Computed values

Task: estimate the vdW-DF3-opt1 result for a neutral Hf-on-Pt antisite in HfPtGe [Pnma] (24-atom cell, from the pure elements) (remark: doubtful: it includes the strain energy of another functional's geometry).
Answer: E$_f$ 1.76 eV